Calculated properties

According to r2SCAN, Hf₂PtCu (Fm3̄m) has an E_form of -0.58 eV/atom.
At the r²SCAN+rVV10 level, Cs3AuO (P63/mmc) shows an E_form of -0.87 eV/atom.
At the r2SCAN level, Ca₂Au₆Ge₃ (P6̄2m) shows an E_form of -0.45 eV/atom.
At the r²SCAN+U level, Mn₂FeO₅ (P2₁/m) shows an E_form of -1.80 eV/atom.
According to r2SCAN, Cu₄Au₃Al₂ (P1̄) has an E_form of -0.20 eV/atom.
According to r²SCAN+U, Ca₂Ni₃O₈ (C2/m) has an E_form of -1.59 eV/atom.
At the r2SCAN level, PbIn2S4 (C2/m) (no spin) shows an E_form of -0.72 eV/atom.
According to r2SCAN, LiSr₂Fe₂N₃ (C2/c) has an E_form of -0.70 eV/atom.
According to r2SCAN, VSbO₅ (Cc) has an E_form of -1.78 eV/atom.
At the HSE06 level, Ba₂AgScO₄ (P4/mmm) shows an E_form of -2.55 eV/atom.
At the r²SCAN+rVV10 level, Nb₃SBr₄Cl₃ (P3m1) shows an E_form of -1.40 eV/atom.
At the r2SCAN level, AgCu₂PS₄ (I4̄2m) shows an E_form of -0.34 eV/atom.
According to r2SCAN, Sr5CaO6 (C2/m) has an E_form of -3.01 eV/atom.
At the r2SCAN level, Mn5B6 (Cmmm) shows an E_form of -0.42 eV/atom.
At the r²SCAN+rVV10 level, CsNa2AsO4 (I-42m) shows an E_form of -1.89 eV/atom.
According to r2SCAN, Nd₃Ni₂Sn₇ (Cmmm) has an E_form of -0.61 eV/atom.
At the r2SCAN level, TiTa₃C₄ (I4/mmm) shows an E_form of -0.81 eV/atom.
According to r²SCAN+rVV10, Sc4Bi3Se (R-3m) has an E_form of -1.07 eV/atom.
According to r2SCAN, HoCd₂ (P6/mmm) has an E_form of -0.37 eV/atom.
According to r²SCAN+U, NpTi₂O₆ (C2/m) has an E_form of -3.48 eV/atom.
At the r2SCAN level, Hf2RhAu3 (P4mm) shows an E_form of -0.71 eV/atom.
At the r2SCAN level, Sr3Ga2O6 (Cmce) shows an E_form of -2.54 eV/atom.
At the HSE06 level, BaBi2Ta2O9 (I4/mmm) shows an E_form of -2.37 eV/atom.
At the r²SCAN+rVV10 level, MgZn2P2 (P-3m1) shows an E_form of -0.48 eV/atom.
At the r2SCAN level, rocksalt AlN shows an E_form of -1.46 eV/atom. Measurements on AlN (wurtzite, P63mc) find a formation enthalpy of -318.4 kJ/mol (300 K).
According to r2SCAN, Cs₂AgScCl₆ (Fm3̄m) has an E_form of -2.10 eV/atom.
At the r2SCAN level, TiTa₃B₄ (Cm) shows an E_form of -0.92 eV/atom.
At the r²SCAN+rVV10 level, BeGeAsP (Cc) shows an E_form of -0.29 eV/atom.
According to r2SCAN, Ba2Zn3In5 (Ibam) has an E_form of -0.44 eV/atom.
According to r2SCAN, Cu3Au-type NiPt₃ has an E_form of -0.09 eV/atom.
At the r2SCAN level, UAlGe2 (P4/mmm) shows an E_form of -0.35 eV/atom.
At the r²SCAN+U+rVV10 level, Li3Mn2Cl8 (P2/c) shows an E_form of -1.70 eV/atom.